First-principles data

r²SCAN run on Sr2Pt3InGe4 in #115 finished: average atomic basin volume of strontium from Bader analysis = 18.1 Å3, average atomic basin volume of platinum from Bader analysis = 25.3 Å3, average atomic basin volume of indium from Bader analysis = 20.1 Å3, average atomic basin volume of germanium from Bader analysis = 18.4 Å3
r²SCAN run on sodium indate in #166 finished: average atomic basin volume of sodium from Bader analysis = 8.0 Å3, average atomic basin volume of indium from Bader analysis = 11.8 Å3, average atomic basin volume of oxygen from Bader analysis = 14.8 Å3
r²SCAN+rVV10 run on Na6SnCl8 in Fm-3m finished: average atomic basin volume of sodium from Bader analysis = 9.2 Å3, average atomic basin volume of tin from Bader analysis = 21.3 Å3, average atomic basin volume of chlorine from Bader analysis = 34.5 Å3
r²SCAN+rVV10 run on S2Br2 in Aea2 finished: average atomic basin volume of sulfur from Bader analysis = 23.1 Å3, average atomic basin volume of bromine from Bader analysis = 34.0 Å3
r²SCAN+rVV10 run on C14H20Cl4N2O4U in P-1 finished: average atomic basin volume of nitrogen from Bader analysis = 13.6 Å3, average atomic basin volume of hydrogen from Bader analysis = 5.7 Å3, average atomic basin volume of uranium from Bader analysis = 16.1 Å3, average atomic basin volume of carbon from Bader analysis = 9.7 Å3, average atomic basin volume of oxygen from Bader analysis = 14.8 Å3, average atomic basin volume of chlorine from Bader analysis = 32.9 Å3
r²SCAN run on Li4FeH6 in #229 finished: average atomic basin volume of lithium from Bader analysis = 3.6 Å3, average atomic basin volume of iron from Bader analysis = 11.9 Å3, average atomic basin volume of hydrogen from Bader analysis = 11.3 Å3
r²SCAN run on Y2FeCo in #38 finished: average atomic basin volume of yttrium from Bader analysis = 18.0 Å3, average atomic basin volume of iron from Bader analysis = 24.6 Å3, average atomic basin volume of cobalt from Bader analysis = 24.9 Å3
r²SCAN run on Pd2Zn3 in #166 finished: average atomic basin volume of palladium from Bader analysis = 17.0 Å3, average atomic basin volume of zinc from Bader analysis = 12.1 Å3